Calculated properties

Crystal	Space group	Functional	Near-Fermi-level density of states (DOS, window half-width ≈ 0.4 eV) [states/eV per atom]
Al3Mg	No. 69	LDA	0.385